Simulation summary

When Sr2MgBi2 (Cmc21, orthorhombic) is calculated with DFT-HSE06, the volume is 36 Å³/atom.
We ran r²SCAN+rVV10 on V3C2 (Cmcm, orthorhombic) and found that its density of states within about 0.4 eV of the Fermi level is 0.473 states/eV per atom.
When a neutral missing Cr atom in orthorhombic perovskite scandium chromite (supercell size: 40 atoms, reference: pure elements) is calculated with r²SCAN+rVV10 (remark: not the ground state; doubtful: it includes the strain energy of another functional's geometry), the formation energy is 6.3 eV.
We ran DFT-r2SCAN on a P atom occupying a N lattice site (next to 3 Hf and 3 V) in HfV3Ga2N2 (P3m1, trigonal) (1 out of 8) and found that its substitution energy is 2.8 eV.
When Ag5SF4 (I4/m, tetragonal) is calculated with OFR2, the density of states within about 0.2 eV of the Fermi level is 0.468 states/eV per atom.
We ran DFT-r2SCAN on Ca3Hg2As3P (Cm, monoclinic) and found that its volume is 24 Å³/atom.
We ran WC on CoAl3 (Cmcm) and found that its density of states within about 0.4 eV of the Fermi level is 0.312 states/eV per atom.
We ran r²SCAN+D3(BJ) on a Ga atom occupying a B lattice site in BSi2P (I-42d, tetragonal) (1 out of 10) and found that its substitution energy is 1.4 eV.
We ran rSCAN on a LaTlSeTe(11-20) slab (R3m, rhombohedral) (6.7 Å thick film) and found that its electron affinity is 3.1 eV.
We ran MS-PBEl on a neutral missing Au atom in HfNiAuAl (P-3m1, trigonal) (supercell size: 32 atoms, reference: pure elements) (remark: doubtful: it includes the strain energy of another functional's geometry) and found that its formation energy is 2.2 eV.
We ran DFT-r2SCAN on a Nb2TiMoC4(100) slab (I-4m2, tetragonal) (4.4 Å thick film) and found that its mean distance to the nearest neighbour is 2.099 Å, its distance between the film's outermost nuclei is 2.345 Å and its shortest distance between two atoms is 2.067 Å.
We ran DFT-PBEsol on a Ta2RuCoSi2(11-20) slab (R-3m, rhombohedral) (5.9 Å thick film) and found that its surface energy is 2.2 J/m2.